Simulation summary

w-BN, -1.2% uniaxial strain along [11-20] by r2SCAN meta-GGA => energy relative to the unstrained cell 2.731 meV/atom, uniaxial stress, positive in tension -11.86 GPa
NbSiP (P4/nmm), +3% shear strain between [001] and [110] by PET-OMAD-S (machine-learned potential) => energy relative to the unstrained cell 3.707 meV/atom, shear stress 2.463 GPa
orthorhombic La2Pt4ZnAg3 (C222), +2% biaxial strain in the (100) plane, other dimensions held by SevenNet-l3i5 (machine-learned potential) => energy relative to the unstrained cell 11.74 meV/atom, mean in-plane stress, positive in tension 4.267 GPa
tetragonal SnSiO4 (I-4), +4.5% biaxial strain in the (001) plane by r2SCAN meta-GGA => energy relative to the unstrained cell 5.124 meV/atom, mean in-plane stress, positive in tension 1.255 GPa
Ti2ZrNi4Sb4 (I-42m), +1.5% shear strain between [100] and [001] by DFT (PBEsol) => energy relative to the unstrained cell 0.833 meV/atom, shear stress 0.959 GPa
cubic RbTcF6 (Fm-3m), +3% biaxial strain in the (110) plane, other dimensions held by BEEF-vdW => energy relative to the unstrained cell 2.126 meV/atom, mean in-plane stress, positive in tension 0.682 GPa
ZnHgSeTe (P3m1), +3% biaxial strain in the (001) plane by Stillinger-Weber (force field) => energy relative to the unstrained cell 12.57 meV/atom, mean in-plane stress, positive in tension 2.439 GPa
wurtzite CdS, +1.5% shear strain between [0001] and [1-100] by DFT (PBEsol) => energy relative to the unstrained cell 0.265 meV/atom, shear stress 0.225 GPa
rhombohedral In3GaAlSb5 (R3m), +1.5% shear strain between [0001] and [1-100] by PET-OMAD-S (machine-learned potential) => energy relative to the unstrained cell 0.430 meV/atom, shear stress 0.292 GPa
CsSrCO3F (P-6m2), +0.75% biaxial strain in the (11-20) plane by DFT (PBEsol) => energy relative to the unstrained cell 0.531 meV/atom, mean in-plane stress, positive in tension 0.648 GPa
tetragonal Ga2Se3 (I41md), -1.2% biaxial strain in the (001) plane by r2SCAN meta-GGA => energy relative to the unstrained cell 2.051 meV/atom, mean in-plane stress, positive in tension -0.995 GPa
CdZn4S3Te2 (R3m), -1.5% biaxial strain in the (11-20) plane by DFT (PBEsol) => energy relative to the unstrained cell 3.518 meV/atom, mean in-plane stress, positive in tension -1.575 GPa